DFT results

Q: What does transition-state theory on r2SCAN+rVV10 give for aniline adsorbed on clean (111) surface of platinum (1.07 nm² slab cell, gas phase at 10 Pa) (remark: its electronic state is in doubt)?
A: The log10 of the equilibrium fractional coverage by the intact molecule, ignoring reactions (250 °C) is 0.0.

Task: estimate the r2SCAN+rVV10 result for lone sodium atom on a free-standing one-layer 1T-SnS2 membrane with one missing S atom in the top face (remark: not checked against measurements; a trap on the path costs more to leave).
Answer: barrier to pass through the sheet from where it lands (from above) 1.58 eV and barrier to pass through the sheet from where it lands (from below) 2.07 eV